Calculated properties

YFe10Si2 (C2/m) by DFT (r2SCAN) -> bulk modulus 130 GPa
ZrBe2 (P6/mmm) by DFT (r2SCAN) -> bulk modulus 123 GPa
Sm2(CN2)3 (R-3c) by r²SCAN+rVV10 -> bulk modulus 81 GPa
Sc5Te4 (I4/m) by DFT (PBEsol) -> bulk modulus 45 GPa
SrGe2O5 (Cmce) by DFT (r2SCAN) -> bulk modulus 123 GPa
elpasolite-type (NH4)2NaAlF6 by DFT (r2SCAN) -> bulk modulus 46 GPa
Zr2TiO6 (Pbcn) by DFT (r2SCAN) -> bulk modulus 180 GPa
SrInAlTe4 (P4/nbm) by DFT (r2SCAN) -> bulk modulus 24 GPa
Nb2Te2S (P21/m) by r²SCAN+rVV10 -> bulk modulus 71 GPa
MgPd8Sb2 (Immm) by DFT (r2SCAN) -> bulk modulus 143 GPa
ThCr2Si2-type BaRh2As2 by DFT (r2SCAN) -> bulk modulus 83 GPa
ZrCd7Zn8Sn16Sb32 (P-4) by r²SCAN+rVV10 -> bulk modulus 47 GPa
TiVAl2 (P4/mmm) by DFT (r2SCAN) -> bulk modulus 114 GPa
Mo (Im-3m) by DFT (r2SCAN) -> bulk modulus 273 GPa; vs lab value: bulk modulus 272.5 GPa (bcc)
Ti3Nb2Ge3 (P6_3/mcm) by DFT (r2SCAN) -> bulk modulus 149 GPa
Ag3NbSe4 (P-43m) by DFT (r2SCAN) -> bulk modulus 22 GPa
InGe6Se8 (R-3) by r²SCAN+rVV10 -> bulk modulus 30 GPa
Ca2V3O8 (C2/m) by DFT (r2SCAN) -> bulk modulus 129 GPa
FeCo4Al3 (P4/mmm) by DFT (r2SCAN) -> bulk modulus 192 GPa
Cr4Sn3(BP3O12)(PO4)5 (Cm) by r²SCAN+U -> bulk modulus 47 GPa
half-Heusler LiCdP (F-43m) by DFT (r2SCAN) -> bulk modulus 59 GPa
Y2Ir2Ge (Immm) by DFT (r2SCAN) -> bulk modulus 138 GPa
Ag(C6H6)(ClO4) (Cmcm) by r²SCAN+rVV10 -> bulk modulus 23 GPa
La4SbTe7 (P-4m2) by DFT (r2SCAN) -> bulk modulus 57 GPa